Calculated properties

Q: What does r²SCAN on HSE06 geometries give for vanadium (V, which isn't a vacancy) on Al's site in α-Al2O3 (R-3c) (charge +1, spin 1/2, about C1 symmetry, nucleus: Al with 6 O at 1.85 to 1.96 Å, 3.28 Å from the atom with the most spin) (remark: the sign means little, as η is near 1)?
A: The e²qQ/h of ²⁷Al is -1.35 MHz.

Q: What does harmonic transition-state theory on RPBE//rev-vdW-DF2 give for H2(ads) → 2 H(ads) on Al-terminated Al3Ti(110), Cl precoverage 11.4 nm⁻² (1.4 nm² cell) (remark: the surface itself rearranges; an adsorbed state may be short-lived; the layer has a lower arrangement that the search missed; the barrier may be far too high, as the path may not begin at the reactant's lowest pose; may include a further rebuilding of the surface; a lower path may have been missed; DFT didn't follow the whole path)?
A: The log10 of the forward rate constant in s⁻¹ at 200 °C is 0.1, the log10 of the forward rate constant in s⁻¹ at 300 °C is 1.7 and the log10 of the forward rate constant in s⁻¹ at 400 °C is 2.9.

Q: What does RPBE on r²SCAN geometries give for Au diffusing by the vacancy mechanism in orthorhombic MoN (Pnma) (on Mo's site, paired with a vacancy of Mo, axes b < c < a) (remark: not checked against measurements; the perfect host can distort, which makes this less sure; a structure wasn't relaxed in its final electronic state)?
A: The Eb(solute–vacancy), with Eb > 0 for attraction is 1.19 eV.

Task: estimate the CCSD(T) with measured sublimation enthalpies and rev-vdW-DF2's formation energy of the solid result for the reaction 3 NiCp(NO)(g) + SiCl4(g) + 7/2 H2(g) → Ni3Si(s) + 3 CpH(g) + 3 NO(g) + 4 HCl(g).
Answer: heat of reaction at 298 K (ΔH) 3.52 eV

Q: What does r2SCAN give for Ni_i at the Ga core of the full 60° dislocation in cubic GaP (F-43m) (Burgers vector 1/2⟨110⟩, line along ⟨110⟩, glide plane (111), core structure: glide set, with a 5/7 ring and a single period, one defect per 15.4 Å of line) (remark: this method missed its lab check in Si)?
A: The binding energy to the dislocation (positive = attractive) at a Fermi level 0.22 eV above the VBM is 0.76 eV and the binding energy to the dislocation (positive = attractive) at a Fermi level 1.11 eV above the VBM is 0.97 eV.

Task: estimate the r2SCAN result for Pt_Ru in a-Ru50Ta50 (mean over sites) (remark: a learned potential made the glass).
Answer: net atomic charge of Pt from Bader analysis -1.35 e, V_Bader(Pt) 18.9 Å3, local magnetic moment of Pt 0 μB and nearest-neighbor distance of Pt 2.59 Å

Task: estimate the rev-vdW-DF2//r²SCAN+rVV10 result for the reaction Al(N2H4)2* + 3 F* → Al vacancy + AlF3(N2H4)2(g) at a top Al atom (originally bonded to 5 F) on α-AlF3(01-12) at the pentacoordinated surface site (1.92 nm² cell) (remark: not checked against measurements; a state may be metastable).
Answer: ΔE_des of the etch product 5.05 eV

Q: What does TASK on r²SCAN geometries give for Pb-doped β-Ga2O3 (C2/m, 1.67% of Ga sites substituted, 6.3×10²⁰ cm⁻³) (periodic array of neutral dopants, site beside 6 O, at the undoped r2SCAN lattice, site symmetry m, no spin-orbit coupling) (remark: not checked against measurements; another form is close in energy, and other methods may prefer it; the conduction band edge is ill-defined)?
A: The shift upon doping of the lowest component of the split minority-spin CBM is -1.048 eV, the spectral weight of the lowest level of the split conduction band edge (minority spin) is 27 %, the doping-induced shift of the second-lowest level of the split conduction band edge (minority spin) is 0.266 eV and the minority-spin spectral weight of the second-lowest CBM sublevel is 72 %.